Calculated properties

The band of the twist of CH2 bonded to C and N (the lower in wavenumber of 2 such; one mode per cell) at the reacting site after the step O-H* + SiMe3(NEt2) → O-SiMe2(NEt2)* + CH4 on amorphous SiO2 slab bearing 4.1 OH per square nanometer of surface (1.5 nm² surface cell) was studied in PBEsol (remark: such values missed their lab check in r2SCAN+rVV10; one small patch, and a learned potential made the glass; the product may have lower forms), where its harmonic wavenumber equals 1271 cm-1. The band of the symmetric Ge-Si stretch of SiH2 bonded to two Ge (one mode per cell) at the reacting site before the step SiH2* → SiH* + H* (bridging neighbouring atoms of two dimers in one row (Ge and Ge)) on otherwise bare Si(001)(2×1) capped by a single Ge layer (2.4 nm² surface cell) was studied in rev-vdW-DF2 (remark: less sure, as it couples to atoms that were held), where its harmonic wavenumber equals 298 cm-1. The band of the antisymmetric Si-N stretch of NH2 bonded to two Si (mixed with the bend of NH bonded to two Si; 2 modes per cell) at the reacting site after the step N-MoF5* + N2H4 → N-MoF4(NHNH2)* + HF (earlier: MoF6 binds at N-H and loses F as HF; one surface proton had also moved) on β-Si3N4(0001) with 6.0 NH2 and 6.0 NH per nm² (1.5 nm² cell) was studied in PBEsol (remark: such values missed their lab check in r2SCAN+rVV10; the product may have lower forms; less sure, as it couples to atoms that were held), where its harmonic wavenumber (intensity-weighted mean) equals 737 cm-1. Si on the Hf site complexed with N on the O site in HfO2 [Pca21] (charge +1, at a 3-fold site of O, C1 symmetry, local vibrational mode: the highest of 3, shared by the defect's N and Si) was studied in HSE06 at r²SCAN's lattice (remark: its lab check passed, but had no case like this), where its harmonic wavenumber equals 933 cm-1. The band of the bend of CH bonded to two C and Ru (the 6th highest in wavenumber of 7 such; 3 modes per cell) at the reacting site after the step C5H5* → C5H4* + H* (earlier: Cp is adsorbed alone) on uncovered (0001) face of ruthenium (1.0 nm² surface cell) was studied in PBEsol (remark: such values missed their lab check in r2SCAN+rVV10; the product may have lower forms), where its harmonic wavenumber (intensity-weighted mean) equals 737 cm-1.